Crystal  Case  Functional  Wiberg bond order from Te to the ligand's carboxyl O  Lowest Wiberg bond order from Te to hydroxide  Highest Wiberg bond order from Te to hydroxide
[Te(C2HO4)(OH)3](aq)  seesaw, singlet, ligand bound by 1 carboxyl O, protonated at carboxyl O; ligand, in any protonation state: oxalate  ωB97M-V/SMD//B3LYP-D4 with no outer waters  0.25  0.73  0.81